Simulation summary

YPdSn intermetallic (space group P31m) by r2SCAN meta-GGA → density of states within about 0.4 eV of the Fermi level 0.378 states/eV per atom
Pt2CuGa intermetallic (space group I4/mmm) by HSEsol → density of states within about 0.4 eV of the Fermi level 0.207 states/eV per atom
Zr2NiGeSi (space group C2/m) by r2SCAN+rVV10 → density of states within about 0.4 eV of the Fermi level 0.507 states/eV per atom
Ba3Au3Ag2 intermetallic (space group Cmcm) by DFT (PBEsol) → density of states within about 0.4 eV of the Fermi level 0.437 states/eV per atom, shear modulus (Hill average) 18.14 GPa, Young's modulus (Hill average) 47.59 GPa, Poisson's ratio (Hill average) 0.312, longitudinal speed of sound in a polycrystal 2.703 km/s, transverse speed of sound in a polycrystal 1.413 km/s
TaMoNiAl intermetallic (space group F-43m), molybdenum-site rhenium (Re(Mo)), doped with 12.5% rhenium by DFT (PBEsol) (remark: doubtful: the average over energy may be far from the value at the Fermi level itself, and can even change the other way) → density of states within about 0.4 eV of the Fermi level 0.621 states/eV per atom
tantalum iron boride (Ta2FeB2) (space group P4/mbm), boron-site phosphorus (P(B)), substituted fraction x = 1/12 by HSE12 → density of states within about 0.4 eV of the Fermi level 0.184 states/eV per atom, spin polarisation near the Fermi level -10.89 %, largest spin moment on one atom 2.903 μB
Ca6FeN5 (space group P63/mcm), neutral Fe-on-Ca antisite, 24-atom cell by MS0 (remark: doubtful: the cells may differ in a second way, such as a distortion that only some of them made, so their differences needn't come from the stated change) → density of states within about 0.4 eV of the Fermi level 0.103 states/eV per atom
cobalt nickel silicide (CoNi2Si3) (space group P21/m) by DFT (PBEsol) → density of states within about 0.4 eV of the Fermi level 0.269 states/eV per atom